{"formula": "Co2AlSi2", "sg": "No. 164", "case": "Zn-on-Co substitution, 1 in 12", "xc": "AM05", "remark": "doubtful: it includes the strain energy of another functional's geometry", "substitution energy [eV]": 2.2}
{"formula": "Ca3SiO5", "sg": "No. 186", "case": "F-on-O substitution (site 3 of 3), 1 in 20", "xc": "PBEsol", "substitution energy [eV]": 2.1}
{"formula": "inverse Heusler Fe2CoGe", "case": "Ru-on-Ge substitution, 1 in 8", "xc": "MACE-MPA-0 (machine-learned potential)", "substitution energy [eV]": 1.3}
{"formula": "Mg6Rh2Pt", "sg": "No. 164", "case": "Ni-on-Rh substitution, 1 in 8", "xc": "HSE06", "substitution energy [eV]": 1.4}
{"formula": "Bi2O2Te", "sg": "No. 139", "case": "Cl-on-O substitution, 1 in 10", "xc": "HSE06", "remark": "doubtful: it includes the strain energy of another functional's geometry", "substitution energy [eV]": 2.4}
{"formula": "Ba2Au3Si", "sg": "No. 25", "case": "Zn-on-Au substitution (next to 2 Si), 1 in 12", "xc": "SevenNet-l3i5 (machine-learned potential)", "substitution energy [eV]": 0.5}
{"formula": "Ta2NbIn2Se6", "sg": "C2", "case": "Pb substituting for Ta, 1 in 6", "xc": "r2SCAN", "remark": "doubtful: the cells may differ in a second way, such as a distortion that only some of them made, so their differences needn't come from the stated change", "substitution energy [eV]": 3.3}
{"formula": "wurtzite-derived ZnSiN2", "case": "vanadium-on-Si substitution, 1 in 8", "xc": "r²SCAN+rVV10", "substitution energy [eV]": 1.7}
{"formula": "Sr3AlO4F", "sg": "No. 140", "case": "La-on-Sr substitution (10-fold site), 1 in 12", "xc": "PBEsol", "substitution energy [eV]": 1.7}
{"formula": "Nb5Se4", "sg": "No. 87", "case": "Ag-on-Nb substitution (7-fold site), 1 in 15", "xc": "HSE06", "substitution energy [eV]": 1.7}
{"formula": "MgIrCuAl", "sg": "No. 216", "case": "Ni-on-Ir substitution, 1 in 8", "xc": "HSE06", "remark": "doubtful: it includes the strain energy of another functional's geometry", "substitution energy [eV]": 0.9}
{"formula": "Ag3Al5", "sg": "P-4m2", "case": "Zn substituting for Ag (next to 4 Ag and 8 Al), 1 in 12", "xc": "r²SCAN+SOC", "substitution energy [eV]": 0.1}
{"formula": "In3GaP2As2", "sg": "No. 160", "case": "Se-on-P substitution (site 1 of 4), 1 in 12", "xc": "PBEsol+D3(BJ)", "remark": "doubtful: it includes the strain energy of another functional's geometry", "substitution energy [eV]": 0.0}
{"formula": "CuSO3", "sg": "C2/m", "case": "F substituting for O (2-fold site), 1 in 18", "xc": "r²SCAN+D3(BJ)", "remark": "doubtful", "substitution energy [eV]": -0.1}
{"formula": "Mg2WRh3", "sg": "P4/mmm", "case": "Pb substituting for Mg, 1 in 8", "xc": "PET-MAD-S 1.6 (machine-learned potential)", "substitution energy [eV]": 0.9}
{"formula": "L10 NbIr", "case": "Cr-on-Nb substitution, 1 in 16", "xc": "r2SCAN", "substitution energy [eV]": 0.9}